Calculated properties

crystal; space group; system; functional; remark; result
alpha-quartz O2Si; P3221; C replacing O complexed with the H interstitial, charge +1; r²SCAN; such values missed their lab check; "initial-state O 1s binding-energy shift from the perfect crystal (one atom 2.7 Å from the defect's centre, the lower in value of 2 sorts there) 1.04 eV; initial-state O 1s binding-energy shift from the perfect crystal (one atom 2.7 Å from the defect's centre, the higher in value of 2 sorts there) 1.50 eV; initial-state O 1s binding-energy shift from the perfect crystal (one atom 2.8 Å from the defect's centre, the lower in value of 2 sorts there) 0.90 eV; initial-state O 1s binding-energy shift from the perfect crystal (one atom 2.8 Å from the defect's centre, the higher in value of 2 sorts there) 1.43 eV; initial-state O 1s binding-energy shift from the perfect crystal (one atom 2.9 Å from the defect's centre) 0.90 eV; initial-state O 1s binding-energy shift from the perfect crystal (mean over 2 atoms 3.0 Å from the defect's centre, the lower in value of 2 sorts there) 0.94 eV"
(Al, Mo) co-doped monoclinic ZrO2 (P21/c) with 12.5% Al and 6.25% Mo on the cation sites; -; stress-free, one quasi-random Zr26Al4Mo2O64 cell; DFT-LDA; not checked against measurements; mean optical permittivity 5.34
MnP-type PdSi; -; r2SCAN structure, axes b < a < c; r2SCAN with spin–orbit coupling + Boltzmann transport with a constant mean free path; the same calculation in r2SCAN missed its lab check; "apparent carrier density from the size of the mean Hall coefficient at 295 K 6.60 ×10²² cm⁻³; Hall mobility at 295 K per nm of mean free path 0.683 cm²/(V s)"
gas-phase dissociative ionization e⁻ + Hf(MeCp)(NMe2) → Hf(MeCp) + NMe2⁺ + 2 e⁻; -; -; PBE0-D3(BJ)//ωB97X-D3(BJ); "not checked against measurements; a ground state's spin is unsure; the ion is taken intact, though it has a lower isomer"; thermochemical threshold energy at 0 K 12.45 eV
CCCCC* → CCC* + C2* on Si-terminated CoSi2(111); -; -; optB88-vdW//rev-vdW-DF2; "not checked against measurements; the surface itself rearranges"; reaction energy (each species adsorbed separately) 0.85 eV
C at the Σ11(113)[1-10] STGB in bcc Mo; -; 1.01 solute atoms per nm²; GGA-PBEsol; the same calculation in r2SCAN missed its lab check; segregation energy from its most stable site in bulk Mo (negative if bound) (most stable site) -3.05 eV
amorphous oxide with a metal composition of In:Ga:Zn = 2:3:1; -; "O atom (bonded to 2 In, 1 Ga and 1 Zn; 3.42 Å from the defect) at an O vacancy (charge +2; the missing O was bonded to 1 In and 2 Ga; nearest metals Ga at 2.2 Å, In at 2.3 Å, Ga at 2.4 Å, Ga at 3.4 Å and Zn at 3.5 Å)"; r²SCAN; "such values missed their lab check; a learned potential made the glass"; "quadrupole coupling C_Q of ¹⁷O -2.98 MHz; field-gradient asymmetry η 0.43"
the reaction Ta(CH3)I4* + H* → TaI4* + CH4* on Al-terminated Al3Ta(110); -; -; r2SCAN+rVV10//rev-vdW-DF2; this method puts whole depositions too far uphill; reaction energy (each species adsorbed separately) -1.40 eV
Au; Fm-3m; jump of one solute Mn atom into a neighboring Au vacancy, 2.92 Å jump with fractional vector 0, 0.5, 0.5; GGA-PBEsol; not checked against measurements; energy barrier 0.69 eV
the first transition state in the aqueous cleavage of the P-O bond of PO(OH)2-OPO(OH)2 (a cluster model of phosphosilicate glass) by F⁻; -; "3 further explicit waters, etchant at 1 mol/L, associative path; at this point: P-F forms and H transfer"; B3LYP-D4/C-PCM; -; "P-O distance (bond to the leaving group) 1.684 Å; magnitude of the imaginary frequency 178 cm-1; P-F distance (forming bond) 1.996 Å; angle between the forming bond and the bond to the leaving group 168 degrees"
bare (111) slab of bixbyite-phase In2O3; -; "surface O atom (bonded to H and 3 In; 0.1 Å above the adsorbate-free surface's top heavy atom) beside reacted EtSH (split into C2H5S (on In) and H (on O)), coverage 0.56 per nm²"; HSE06 ΔSCF on r2SCAN+rVV10 geometries; "its lab check passed, but had no case like this; other products may be lower"; "core-level O 1s binding energy (from the vacuum level of the adsorbate-free surface, calibrated to one measured line) 536.93 eV; core-level O 1s binding-energy shift (relative to the substrate's own line) 2.03 eV"
perovskite CaTiO3:Hf (2 Hf_Ti per 8 f.u.); -; one quasi-random cell, stress-free, space group P21; r2SCAN+rVV10; not checked against measurements; "share of O in the valence band edge 0.94; share of Ti in the conduction band edge 0.94"